DFT results

Formula, Symmetry, Case, Theory, Remark, Result
exchange reaction MoBr4(g) + SiH2I2(g) → MoBr3I(g) + SiH2BrI(g), -, -, PBE0-D3(BJ)//ωB97X-D3(BJ), not checked against measurements, reaction enthalpy at 298 K -9.4 kJ/mol
"amorphous mixed oxide of indium, gallium and zinc in the atomic proportions 3:1:1", -, "In atom (bonded to 5 O at 2.08 to 2.22 Å), quenched, defect-free, sample ID 5", HSE06 on r2SCAN geometries, "such values missed their lab check, which had only other elements; a learned potential made the glass", quadrupole coupling C_Q of ¹¹⁵In 386 MHz
amorphous SiBCN containing 8 atomic percent hydrogen (modeled as Si28B24N54C8H10), -, "reaction B-C + HBr → B-Br + H-C of one molecule with one B-C bond, single typical site: bond length 1.57 Å, B under attack with 2 N and 1 C neighbors, departing C with 2 B and 2 Si neighbors at 108°, 113° and 114° to the bond", transition-state theory on r2SCAN+rVV10, not checked against measurements; the glass is a bond-switching model; other bonds change too; this glass's gap and easiest reactions may be those of defects; no tunnelling or back reaction, "log10 of the rate constant in s⁻¹ (once the molecule is beside the bond, 400 °C) 3.3; log10 of the rate per bond in s⁻¹ (in equilibrium with the gas at 1 bar, 400 °C) -22.0; log10 of the rate constant in s⁻¹ (once the molecule is beside the bond, 900 °C) 7.7; log10 of the rate per bond in s⁻¹ (in equilibrium with the gas at 1 bar, 900 °C) -10.3"
cubic cobalt monosilicide (CoSi), P2_13, "free-standing (110) slab, 0.62 nm thick,, 12-layer slab, both surfaces Si-terminated, cut 0.58 Å above the underlying Co/Si layer, 3.7 N atoms/nm² ordered on the upper surface only, T = 300 K, transport along [001]", r2SCAN, "not checked against measurements; magnetic here, unlike the bulk, perhaps spuriously; functionals differ widely on its moments; the adsorbed layer is unstable against desorbing as molecules", ballistic conductance per width (Fermi level shifted by -0.2 eV) 1.55 G₀/nm; ballistic conductance per width (Fermi level shifted by -0.1 eV) 1.64 G₀/nm; ballistic conductance per width (Fermi level shifted by +0.1 eV) 1.22 G₀/nm; ballistic conductance per width (Fermi level shifted by +0.2 eV) 1.76 G₀/nm
hexagonal lanthanum oxide, -, "defect pair of a Hf-on-La substitution and a Si-on-La substitution (Hf_La–Si_La), charge +2, atom: Hf with 6 O at 2.08 to 2.18 Å, part of the defect", PBEsol ΔSCF on r2SCAN geometries, "such values missed their lab check, which had only other elements; the frozen core may make Hf's shifts 10 to 20% too large", core-level Hf 4f binding-energy shift (relative to Hf on La's site at charge +1) 0.13 eV
Ru, P63/mmc, "ordered alloy with Ag on 1 of 16 Ru sites, neutral Ru15Ag cell of symmetry P-6m2, in tension along [0001], other stresses relaxed", RPBE, -, true tensile stress (at 1% tensile strain) 4.44 GPa; true tensile stress (at 2.5% tensile strain) 10.5 GPa; true tensile stress (at 5% tensile strain) 19.2 GPa; true tensile stress (at 7.5% tensile strain) 25.1 GPa; true tensile stress (at 10% tensile strain) 27.5 GPa; true tensile stress (at 12.5% tensile strain) 28.3 GPa
monoclinic ZrO2, P21/c, "La on Zr's site next to Sc on Zr's site, charge -1, spin 1/2, about C1 symmetry, nucleus: Zr with 7 O at 2.03 to 2.35 Å, 3.84 Å from the atom with the most spin", DD-PBE0 on HSE06 geometries, this charge is never the stable one; the isotropic part lacks core polarization, axial ⁹¹Zr hyperfine coupling b (A∥ = a + 2b) -2.42 MHz
alpha-quartz germanium dioxide, P3_121, "In at an interstitial site (In_i), in the lowest-lying minimum on its diffusion path", HSE06, a rival form or path lies close; not checked against measurements, "lowest principal value of the elastic dipole (positive if it expands the crystal) (charge +3, Fermi level at the valence band top) -3.7 eV; middle principal value of the elastic dipole (positive if it expands the crystal) (charge +3, Fermi level at the valence band top) 1.3 eV; highest principal value of the elastic dipole (positive if it expands the crystal) (charge +3, Fermi level at the valence band top) 4.1 eV"
cubic diamond (carbon), -, "defect pair of a substitutional O dopant and a substitutional Sn dopant (O_C–Sn_C), charge +1, spin 1/2, about Cs symmetry, nucleus: O with 2 C at 1.45 Å and 1 Sn at 1.88 Å, part of the defect, 2.09 Å from the atom with the most spin", HSE06, -, isotropic ¹⁷O hyperfine coupling a -215 MHz; axial ¹⁷O hyperfine coupling b (A∥ = a + 2b) -11.8 MHz; quadrupole coupling eQVzz/h of ¹⁷O -10.5 MHz; field-gradient asymmetry η 0.63; net spin on the atom (in its Voronoi cell) 0.087 electrons; net s spin on the atom (in its PAW sphere) 0.022 electrons
"electron-impact ionization of the gaseous tetrahydrofuran adduct of Mo(CO)5 yielding the THF cation, neutral Mo(CO)5 and 2 electrons", -, thf: tetrahydrofuran, PBE0-D3(BJ)//ωB97X-D3(BJ), not checked against measurements, thermochemical threshold energy at 0 K 10.13 eV
aqueous [Ga(C5H8NO2)(H2O)4]²⁺, -, "octahedral, singlet, ligand bound by 1 amine N and 1 carboxyl O; ligand, in any protonation state: L-prolinate", B3LYP-D4/C-PCM with no outer waters, -, highest harmonic wavenumber 3796 cm-1
"Mg_n cluster (n = 5) on silylated α-cristobalite SiO2(101) (OSiMe3 coverage 2.4 nm⁻², OH coverage 2.4 nm⁻²)", -, "most stable cluster geometry obtained, surface reaction not included", r2SCAN+rVV10, this method missed its lab check; an atom lies within the surface; may include a change of the surface itself; includes the cost of raising sunken adatoms to the surface; includes a change of depth between the clusters; rests on an intact structure that is metastable against reacting with the surface, energy to detach one atom as an isolated adatom 0.59 eV
cubic ruthenium aluminide (RuAl), Pm-3m, "Zr-on-Al substitution (Zr_Al), chemical-potential range limited by precipitation of the pure elements or by vacancies forming spontaneously, without other compounds as competing phases", RPBE on r2SCAN geometries, not checked against measurements, "solution energy (Ru-rich, Zr from bulk Zr) -1.30 eV; solution energy (Al-rich, Zr from bulk Zr) -0.03 eV"
HCOO(ads) on Rh(211) with an initial acetylacetonate coverage of 1.7 per nm², -, "1.78 nm² cell, acac: acetylacetonate", optB88-vdW//rev-vdW-DF2, the same calculation in rev-vdW-DF2 missed its lab check on clean surfaces, "formation energy (against H2O(g), CH4(g) and H2(g)) 0.54 eV"
sapphire (alumina), -, "Mg-on-Al substitution (Mg_Al), charge +1, spin 1, about C1 symmetry, nucleus: Al with 6 O at 1.83 to 1.99 Å, 6.6 Å from the atom with the most spin", PBEsol on HSE06 geometries, -, quadrupole coupling eQVzz/h of ²⁷Al -2.93 MHz; net spin on the atom (in its Voronoi cell) -0.004 electrons
reaction Ir(MeCp)(cod)* → Ir(cyclo[CCH2CH2CHCHCH2CH2CH])(MeCp)* + H* on Ir(211) precovered with 7.7 NH per nm², -, "1.82 nm² cell, cod: 1,5-cyclooctadiene", harmonic transition-state theory on rev-vdW-DF2, "this method missed its lab check on clean surfaces' barriers; any barrier to entering the layer is left out; DFT didn't follow the whole path; may be too fast, as any rise to the separated fragments isn't counted", "log10 of the reaction probability per collision from the gas (300 °C, if the layer doesn't block it) -6.8"
a Se vacancy with added F near the interface of amorphous Al2O3 on monolayer WSe2, -, 1.6 Å into the monolayer WSe2 from interface 1, HISS, one site in one model; shallow levels aren't counted; includes a wider rearrangement of the stack, stable charge with the Fermi level at the VBM of monolayer WSe2 1 e; stable charge with the Fermi level at the CBM of monolayer WSe2 -2 e
"amorphous mixed oxide of indium, gallium and zinc in the atomic proportions 4:1:1", -, "In atom (bonded to 5 O; 3.34 Å from the defect) at interstitial H (charge -1; as a hydroxyl; nearest metals In at 2.5 Å, In at 2.7 Å, In at 2.8 Å, In at 3.2 Å and In at 3.3 Å)", HSE06 on r2SCAN geometries, "such values missed their lab check, which had only other elements; a learned potential made the glass; metals trap two of the electrons, and in HSE06 such forms are almost never as stable as charge +1; includes a lasting rearrangement of the glass", quadrupole coupling C_Q of ¹¹⁵In 393 MHz
"F/Si(100)-(2×1) (1 ML, one F per dimer atom)", -, "C atom (in CH2O2; bonded to H and 2 O, and to Si of the surface) of reacted HCOOH (inserted into a surface Si-Si bond), adsorbate coverage of 0.85 per nm²", HSE06 ΔSCF on r2SCAN+rVV10 geometries, other products may be lower, "core-level C 1s binding energy (from the vacuum level of the adsorbate-free surface, calibrated to one measured line) 293.59 eV"
growth of solid Mo5Si3 from vapor-phase reactants (5 MoOCl4 + 32 SiHCl3 → Mo5Si3 + 29 SiCl4↑ + 11 H2↑ + 5 H2O↑), -, -, RPBE//rev-vdW-DF2, "this method missed its lab check, putting depositions too far uphill", electronic reaction energy -10.92 eV; reaction free energy with each gas at 1 bar (200 °C) -12.45 eV; reaction free energy with each gas at 1 bar (300 °C) -12.81 eV; reaction free energy with each gas at 1 bar (400 °C) -13.17 eV
hexagonal tantalum diboride (TaB2), P6/mmm, Cd-on-B substitution (Cd_B), r2SCAN, not checked against measurements; the ideal crystal is unstable in this method, solution energy (against bulk Cd and bulk B) 6.79 eV
Hf0.5Zr0.5O2 in the polar orthorhombic (Pca2₁) phase with anion-site N (3.12%) and compensating vacancies on 1.56% of the O sites, -, "εxx = εyy = 0% referred to the polar phase's (001) plane, this phase's own lowest-energy orientation, one SQS realization, Hf16Zr16O61N2", r2SCAN+rVV10, not checked against measurements, shortest edge of the pseudocubic cell 5.042 Å; middle edge of the pseudocubic cell 5.082 Å; longest edge of the pseudocubic cell 5.247 Å
reaction Ti(CH3CH(CH3)O)2* + H* → Ti(CH3CH(CH3)O)* + CH3CH(CH3)OH* on Si/Ti-terminated Ti5Si3(0001), -, -, harmonic transition-state theory on RPBE//rev-vdW-DF2, the program warned about an electronic state, "log10 of the forward rate constant in s⁻¹ (200 °C, per site at unit coverages) -17.7; log10 of the forward rate constant in s⁻¹ (300 °C, per site at unit coverages) -12.2; log10 of the forward rate constant in s⁻¹ (400 °C, per site at unit coverages) -8.3; log10 of the backward rate constant in s⁻¹ (300 °C, per site at unit coverages) 7.0"
bare TiO2 anatase (101) surface, -, "C atom (bonded to 3 H and C; one of 2 alike) of intact adsorbed iPrOH, adsorbate coverage of 0.86 per nm²", r2SCAN ΔSCF on r2SCAN+rVV10 geometries, -, "core-level C 1s binding energy (from the vacuum level of the adsorbate-free surface, calibrated to one measured line) 290.31 eV"
B3 aluminum arsenide, -, "Si at an interstitial site (Si_i), in the lowest-lying minimum on its diffusion path", PBEsol, not checked against measurements, "isotropic principal value of the elastic dipole (positive if it expands the crystal) (charge +2, Fermi level at the valence band top) 5.3 eV"
transition state of fluorine in-diffusion at the Si–Ti-terminated TiSi(210) surface, -, "axes b < c < a, 1.0 F atoms/nm², between its most stable site on the surface and that up to 2.15 Å deep", rev-vdW-DF2, -, vibrational frequency of F in the fixed host (lower of two modes across the path) 379 cm⁻¹; vibrational frequency of F in the fixed host (higher of two modes across the path) 460 cm⁻¹
amorphous In-Ga oxide (In:Ga = 1:5), -, "O atom (bonded to 3 Ga; 2.85 Å from the defect) at an O vacancy with one H 2.8 Å away (charge -1; as H on metal; the missing O was bonded to 3 Ga; the metals nearest to the vacant site are Ga at 1.5 Å, Ga at 1.7 Å, Ga at 2.2 Å, Ga at 3.2 Å and Ga at 3.3 Å)", r2SCAN, "such values missed their lab check; a learned potential made the glass; metals trap two of the electrons, and in HSE06 such forms are almost never as stable as charge +1", quadrupole coupling C_Q of ¹⁷O 3.14 MHz; field-gradient asymmetry η 0.22
one N atom on free-standing graphene with a divacancy whose 4 rim atoms are replaced by O, -, -, r2SCAN+rVV10, "not checked against measurements; roughly relaxed, and needn't be a minimum or a saddle", energy relative to the free atom (held at the neck of the widest channel) 3.89 eV
restructured clean β-Ga2O3(010) after a surface uptake of 10.2 HCl nm⁻², -, 1.37 nm² supercell, r2SCAN+rVV10, "a rebuilt layer, which a real surface needn't reach; from a provisional projection", mean H-O ICOHP (added H bonded to 1 O) -8.98 eV; mean H-O bond order ICOBI (added H bonded to 1 O) 0.72
[Zn(NO3)3(H2O)3]− in water, -, "octahedral, singlet, ligand bound by 3 O; ligand, in any protonation state: nitrate", B3LYP-D4/C-PCM with no outer waters, -, O-H bond length of the most positive H 0.971 Å; zero-point energy 321.9 kJ/mol; coordination number of Zn 6
wurtzite zinc oxide, P6_3mc, "defect pair of an Ag-on-Zn substitution and an In-on-Zn substitution (Ag_Zn–In_Zn), charge +1, spin 1/2, about C1 symmetry, nucleus: Ag with 4 O at 2.06 to 2.38 Å, part of the defect and with the most spin", HSE06, -, net spin on the atom (in its Voronoi cell) 0.446 electrons; net p spin on the atom (in its PAW sphere) 0.003 electrons; net d spin on the atom (in its PAW sphere) 0.427 electrons
H_i near the o-HfO2(100)/a-Al2O3 interface, -, "3.6 Å from interface 1 in a-Al2O3, bonded to 1 O for q = +1 and to 2 Al for q = -1", TASK, one site in one model; a metastable level in HSE06; includes a wider rearrangement of the stack; the same calculation in HSE06 missed its lab check, transition level above valence band of orthorhombic HfO2 (+1/0) 5.14 eV